{"compound": "Mg2Y3Sc", "space_group": "P4/mmm", "method": "MACE-MPA-0 (machine-learned potential)", "remark": "without LO-TO splitting", "highest-frequency Γ mode without LO–TO splitting [1/cm]": 209}